Si2GeN4 in Imma / rSCAN (remark: doubtful: it includes the strain energy of another functional's geometry) / mixing enthalpy with respect to Fd-3m Ge3N4 and Fd-3m Si3N4: 55.96 meV atom⁻¹